Simulation summary

N2TiW [P-6m2, #187] by PET-OMAD-S (machine-learned potential) -> formation energy -1.01 eV/atom
aluminum phosphide [P42/mnm, #136] by BLYP -> computed band gap 1.87 eV [measured: AlP (F-43m): band gap 2.49 eV]
dimolybdenum carbide [P-3m1, #164], using the Ta2C cell parameters by r2SCAN -> mean distance to the nearest neighbour 2.155 Å, mean distance from the Mo site to its 3 nearest neighbours 2.155 Å
Ag3CdPt6 [Pm, #6] by PET-OMAD-S (machine-learned potential) (remark: without LO-TO splitting) -> highest zone-center phonon 215 cm-1
Ge4NbTi [F222, #22] by HSE06 -> volume 15.8 Å³/atom
Sc2AlGa [P4/mmm], on the lattice of Sc2ZnGa by HSE06 -> computed band gap 0.00 eV
Ga5P3Sb2 [R3m, #160], +1.6% strain applied along the [11-20] axis by SevenNet-0 (machine-learned potential) -> lowest optical phonon at the zone centre (negative if imaginary) 26.30 cm⁻¹
VRuCoSi3 [R3m] by rev-vdW-DF2 -> volume 14.2 Å³/atom
Al3Cd2InO8 [R-3m, #166] by r2SCAN -> hole mass (harmonic mean over directions) 1.763 m_e
B1 tantalum carbide, +2.25% [001]/[110] shear strain by r2SCAN -> mean distance to the nearest neighbour 2.231 Å, shortest distance from C to its first shell of neighbours 2.231 Å, longest distance from C to its first shell of neighbours 2.231 Å
As2Cr3O2Sr2 [I-4m2, #119], under 4 GPa pressure by HISS -> magnetic moment 0.34 μB/atom
AgGaZn2 [R3m, #160], +2.25% [1-100]/[11-20] shear strain by r2SCAN -> mean distance to the nearest neighbour 2.714 Å, shortest distance from Ag to its first shell of neighbours 2.724 Å, longest distance from Ag to its first shell of neighbours 2.947 Å
Sr2TlIO6 [R3] by HSE06 -> electron effective mass 0.92 m_e
CInMoTa [P-3m1, #164] by r2SCAN -> resistivity at 300 K 43.8 μΩ cm
Hf2RhZn [P4/mmm, #123] by WC (remark: doubtful: it includes the strain energy of another functional's geometry) -> formation energy -0.54 eV/atom
Ag2InMg [Fm-3m, #225] by r2SCAN -> density of states within about 0.2 eV of the Fermi level 0.199 states/eV per atom, mean Fermi velocity 14.62 10⁵ m/s, Drude plasma energy (mean over directions) 7.718 eV, resistivity times mean free path, ρλ (mean over directions) 12.07 10⁻¹⁶ Ω m²
BC3Nb3Ta [Cm, #8] by HSE06 -> volume 10.9 Å³/atom
InMgRbSr [F-43m, #216] by vdW-DF-cx -> density of states within about 0.2 eV of the Fermi level 0.936 states/eV per atom, mean Fermi velocity 4.101 10⁵ m/s
Hf5W [P4/mmm, #123] by GAM -> elastic constant C33 136.7 GPa, elastic constant C44 88.06 GPa, Poisson's ratio (Hill average) 0.304, longitudinal speed of sound in a polycrystal 3.738 km/s, transverse speed of sound in a polycrystal 1.984 km/s, elastic Debye temperature 237.4 K
CdKLiS2 [I-4m2, #119] by LDA -> lowest optical phonon at the zone centre (negative if imaginary) 75.52 cm⁻¹
Co2Mo [Cmcm, #63] by PBEsol (remark: without LO-TO splitting) -> highest zone-center phonon 294 cm-1
Ba2BiNbO6 [C2/m, #12] by PBEsol -> lowest optical phonon at the zone centre (negative if imaginary) 61.33 cm⁻¹, mean electronic relative permittivity 6.061, long-wavelength refractive index (mean over directions) 2.462
Cl6HgPt [C2/m, #12], -1.5% strain applied along the [001] axis by rVV10 (remark: without LO-TO splitting) -> highest zone-center phonon 311 cm-1
GeSi4Sn [I-4m2, #119], -1.5% biaxial strain parallel to (001) by MS2 -> volume 22.0 Å³/atom